First-principles data

crystal & symmetry & case & method & remark & result \\
\hline
titanium disilicide & #70 & off-center substitutional O at the Si site, a shortest, b intermediate, c longest & PBEsol + defect scattering theory & not checked against measurements & direction-averaged residual resistivity per atomic percent in the dilute limit 30.6 μΩ cm per at.% \\
molybdenum disilicide & #139 & Ru atom occupying a Mo lattice site & RPBE + defect scattering theory & not checked against measurements; only the initial slope, as a whole at.% may add far less; may not be converged with the cell's size & direction-averaged residual resistivity per atomic percent in the dilute limit 87.0 μΩ cm per at.% \\
CoSi & P213 & Ga on Co's site & r2SCAN + defect scattering theory & not checked against measurements; only the initial slope, as a whole at.% may add far less; may not be converged with the cell's size & specific residual resistivity (dilute limit) 1600 μΩ cm per at.% \\
CoSi2 & Fm-3m & interstitial Sn & r2SCAN + defect scattering theory & not checked against measurements; may not be converged with the cell's size & specific residual resistivity (dilute limit) 7.94 μΩ cm per at.% \\
intermetallic CuAl & #12 & antisite Cu on the Al sublattice, crystallographic position 2d, occupied by Al in the ideal crystal, for the cell choice having β = 125° & PBEsol + defect scattering theory & not checked against measurements & direction-averaged residual resistivity per atomic percent in the dilute limit 2.68 μΩ cm per at.% \\
CuAl2 & I4/mcm & S on Cu's site & RPBE + defect scattering theory & not checked against measurements & direction-averaged residual resistivity per atomic percent in the dilute limit 9.80 μΩ cm per at.% \\